Calculated properties

Calculations on the reaction Ru(C2H5)Cp(CO)2* + O* → Ru(cyclo[CCHCHCHCH])(C2H5)(CO)2* + OH* on Ru(0001) precovered with 5.0 O per nm² (1.59 nm² cell) with harmonic transition-state theory on optB88-vdW//rev-vdW-DF2 (remark: the same calculation in rev-vdW-DF2 missed its lab check on clean surfaces' barriers; may be too fast, as any rise to the separated fragments isn't counted) yield a common logarithm of the rate constant of the forward reaction in s⁻¹ per site, at 200 °C and unit coverages of 2.9, a common logarithm of the rate constant of the forward reaction in s⁻¹ per site, at 300 °C and unit coverages of 4.5 and a common logarithm of the rate constant of the forward reaction in s⁻¹ per site, at 400 °C and unit coverages of 5.7.

With harmonic transition-state theory on r2SCAN+rVV10//rev-vdW-DF2, we obtain for the reaction Al(C2H5)2(Cp)* → Al(C2H5)2* + (Cp)* on Al/Cu-terminated η2-CuAl(001) (axes b < c < a) (remark: the same calculation in rev-vdW-DF2 missed its lab check on barriers; an adsorbate's ring lies on the surface, and has nearly left its metal) a log₁₀ of the forward rate constant kf (s⁻¹) at 200 °C of 11.3, a log₁₀ of the forward rate constant kf (s⁻¹) at 300 °C of 11.7 and a log₁₀ of the forward rate constant kf (s⁻¹) at 400 °C of 12.0.

With harmonic transition-state theory on optB88-vdW//rev-vdW-DF2, we obtain for AlCl2(ads) → AlCl(ads) + Cl(ads) on Al/Cu-terminated θ-CuAl2(101) (remark: the same calculation in rev-vdW-DF2 missed its lab check on barriers) a log₁₀ of the forward rate constant kf (s⁻¹) at 200 °C of 8.5, a log₁₀ of the forward rate constant kf (s⁻¹) at 300 °C of 9.2, a log₁₀ of the forward rate constant kf (s⁻¹) at 400 °C of 9.6 and a base-10 logarithm of the per-site reverse rate constant in s⁻¹ at 300 °C and unit coverages of 9.1.

Calculations on the reaction Ta((CH3)3CN)(N(CH3)2)3(NH3)* → Ta((CH3)3CN)(N(CH3)2)2(NH3)* + N(CH3)2* on N-terminated ε-TaN(10-11) with harmonic transition-state theory on RPBE//rev-vdW-DF2 (remark: a pose with a barely broken bond is lower) yield a log₁₀ of the forward rate constant kf (s⁻¹) at 200 °C of 13.0, a log₁₀ of the forward rate constant kf (s⁻¹) at 300 °C of 13.0 and a log₁₀ of the forward rate constant kf (s⁻¹) at 400 °C of 12.9.

Calculations on the surface reaction Mo(C6H6)(CO)3* → Mo(cyclo[CCHCHCHCHCH])(CO)3* + H* on Mo(110) with a preadsorbed CO coverage of 9.1 per nm² (1.75 nm² cell) with harmonic transition-state theory on optB88-vdW//rev-vdW-DF2 (remark: the same calculation in rev-vdW-DF2 missed its lab check on clean surfaces' barriers; the barrier may be too high, as the path starts above the reactants' lowest state; may be too fast, as any rise to the separated fragments isn't counted) yield a log₁₀ of the forward rate constant kf (s⁻¹) at 200 °C of -16.2, a log₁₀ of the forward rate constant kf (s⁻¹) at 300 °C of -10.8 and a log₁₀ of the forward rate constant kf (s⁻¹) at 400 °C of -7.1.

Calculations on the reaction Ir(cod)(Cp)* + O* → Ir(cyclo[CCHCHCHCH])(cod)* + OH* on Ir(211) (cod: 1,5-cyclooctadiene) with harmonic transition-state theory on optB88-vdW//rev-vdW-DF2 (remark: the same calculation in rev-vdW-DF2 missed its lab check on barriers; an adsorbate's ring lies on the surface, and has nearly left its metal; the barrier may be far too high, as the path may not begin at the reactant's lowest pose) yield a common logarithm of the rate constant of the forward reaction in s⁻¹ per site, at 200 °C and unit coverages of -3.0, a common logarithm of the rate constant of the forward reaction in s⁻¹ per site, at 300 °C and unit coverages of -0.3, a common logarithm of the rate constant of the forward reaction in s⁻¹ per site, at 400 °C and unit coverages of 1.6 and a base-10 logarithm of the per-site reverse rate constant in s⁻¹ at 300 °C and unit coverages of -10.2.

With harmonic transition-state theory on rev-vdW-DF2, we obtain for Co(CH2CHCH2)(CO)3* dissociation to Co(CO)3* and CH2CHCH2* on the Si-terminated CoSi2(111) surface at a precoverage of 8.1 Cl nm⁻² (1.49 nm² cell) (remark: this method missed its lab check on clean surfaces' barriers; the surface itself rearranges; a lower path may have been missed; may be too fast, as any rise to the separated fragments isn't counted) a log₁₀ of the forward rate constant kf (s⁻¹) at 200 °C of -10.7, a log₁₀ of the forward rate constant kf (s⁻¹) at 300 °C of -6.5, a log₁₀ of the forward rate constant kf (s⁻¹) at 400 °C of -3.6 and a log10 of the reactive sticking probability at 300 °C, assuming no blocking by the layer of -20.4.

With harmonic transition-state theory on r2SCAN+rVV10//rev-vdW-DF2, we obtain for the reaction Ni(iPr-dad)2* → Ni(CH3CH(CH3)NCHCHNC(CH3)CH3)(iPr-dad)* + H* on Ni/Si-terminated NiSi(111) precovered with 2.6 Si per nm² (1.54 nm² cell, iPr-dad: 1,4-diisopropyl-1,4-diazabutadiene) (remark: the same calculation in rev-vdW-DF2 missed its lab check on clean surfaces' barriers; DFT didn't follow the whole path; may be too fast, as any rise to the separated fragments isn't counted) a log₁₀ of the forward rate constant kf (s⁻¹) at 200 °C of 8.6, a log₁₀ of the forward rate constant kf (s⁻¹) at 300 °C of 9.4, a log₁₀ of the forward rate constant kf (s⁻¹) at 400 °C of 9.9 and a log₁₀ of the surface reaction probability per collision from the gas phase at 300 °C of 0.0.

Calculations on HI(ads) → H(ads) + I(ads) on Mo3Si(110) (Si termination) with 6.7 I nm⁻² preadsorbed (1.35 nm² cell) with harmonic transition-state theory on RPBE//rev-vdW-DF2 yield a log₁₀ of the forward rate constant kf (s⁻¹) at 200 °C of 3.4, a log₁₀ of the forward rate constant kf (s⁻¹) at 300 °C of 5.1, a log₁₀ of the forward rate constant kf (s⁻¹) at 400 °C of 6.2 and a base-10 logarithm of the per-site reverse rate constant in s⁻¹ at 300 °C and unit coverages of 9.8.

Calculations on SiFN(CH3)2(ads) → N(CH3)2(ads) + SiF(ads) on ZrSi2(021) (Si termination, axis order c < a < b) with harmonic transition-state theory on RPBE//rev-vdW-DF2 yield a log₁₀ of the forward rate constant kf (s⁻¹) at 200 °C of 5.9, a log₁₀ of the forward rate constant kf (s⁻¹) at 300 °C of 7.1, a log₁₀ of the forward rate constant kf (s⁻¹) at 400 °C of 7.9 and a base-10 logarithm of the per-site reverse rate constant in s⁻¹ at 300 °C and unit coverages of 3.2.

Calculations on the reaction MoBr* → Mo* + Br* on Mo/Si-terminated tetragonal MoSi2(110) with harmonic transition-state theory on optB88-vdW//rev-vdW-DF2 (remark: the same calculation in rev-vdW-DF2 missed its lab check on barriers; the saddle has no imaginary mode on a rigid slab) yield a log₁₀ of the forward rate constant kf (s⁻¹) at 200 °C of 3.8, a log₁₀ of the forward rate constant kf (s⁻¹) at 300 °C of 5.3, a log₁₀ of the forward rate constant kf (s⁻¹) at 400 °C of 6.4 and a base-10 logarithm of the per-site reverse rate constant in s⁻¹ at 300 °C and unit coverages of 10.7.

Calculations on breakdown of RhCl(CO)2* into RhCl(CO)* and CO* on an Rh(211) surface carrying a preadsorbed B layer of 10.3 atoms per nm² (1.07 nm² cell) with harmonic transition-state theory on RPBE//rev-vdW-DF2 (remark: it may split as it lands; may be too fast, as any rise to the separated fragments isn't counted) yield a log₁₀ of the forward rate constant kf (s⁻¹) at 200 °C of 10.7, a log₁₀ of the forward rate constant kf (s⁻¹) at 300 °C of 11.1 and a log₁₀ of the forward rate constant kf (s⁻¹) at 400 °C of 11.4.